First-principles data

crystal; space group; case; theory; remark; ΔE_f [eV]
Sn8Si7C; P1; neutral Sn-on-Si antisite (site 7 of 7), 32-atom cell, from the pure elements; r2SCAN; -; 0.3
Fe1 Te1 Ti1; No. 216; neutral Te on the Ti site (Te_Ti), 48-atom cell, μ_i = μ_i(pure element); HSE06; -; 3.9
Cd3 Ga2 Ge1 O8; No. 8; neutral vacant Cd site (Va_Cd) (site 3 of 3), 28-atom cell, μ_i = μ_i(pure element); PBEsol; -; 5.0
Al1 Cr1 N2 Ti4; No. 187; neutral vacant Al site (Va_Al), 32-atom cell, μ_i = μ_i(pure element); mBEEF; doubtful: it includes the strain energy of another functional's geometry; 3.3